DFT results

| crystal | symmetry | system | method | DOS within ~0.2 eV of EF [states/eV per atom] |
|---|---|---|---|---|
| Cu2Ni3Ge2 | R-3m | (10-11) surface, 10.1 Å film | LDA | 0.605 |
| HfTiGe (0 0 1) surface | I4/mmm | d_slab = 22.1 Å | r²SCAN | 0.874 |